With r2SCAN+rVV10, we obtain for polar Pca2₁ Hf0.5Zr0.5O2 with cation-site fractions of 6.25% Al and 6.25% P (no applied stress, random alloy modelled by one Hf14Zr14Al2P2O64 SQS, single-domain, axis convention: 1 the longest axis, 3 parallel to P on the fluorite-referenced branch) (remark: not checked against measurements) an e31 of -1.60 C/m², an e32 of -1.48 C/m², an e15 of -0.21 C/m² and an e24 of 0.68 C/m².